DFT results

Formula  Space group  Theory  Computed band gap with spin-orbit coupling [eV]  measured
La₄PtTe₃  No. 65  r2SCAN+rVV10  0.00  -
Ta₃VO₈  No. 8  r2SCAN+U  0.00  -
BaAuGa2Ge  P4mm  r²SCAN  0.00  -
Th₄Pt₃Au  No. 44  r²SCAN  0.00  -
SnGeSe₃  No. 162  HSE06  0.00  -
AgInSe₂  No. 160  HSE06  0.00  AgInSe2 (I-42d): band gap = 1.18 eV
Na₃MnSn₃Se₈  No. 166  r2SCAN+rVV10  0.00  -
K2CePaSe4  P2/m  r2SCAN+rVV10  0.00  -
Co2GeTa4Se12  C2/m  HSE06  0.00  -
La₃Au₂In₃  No. 189  r²SCAN  0.00  -
NaSr4Sb3O12  P21/c  HSE06  4.08  -
Ba3Au5  Cmcm  r²SCAN  0.00  -